Computed values

compound, functional, remark, n-type SBH [eV], p-type SBH [eV]
ML WSSe (S side down)/ZrC(100) interface, r2SCAN+rVV10 with HSE06 band edges, "this method failed a lab check: a barrier's change between two contacts, against spectra", 0.193, 1.74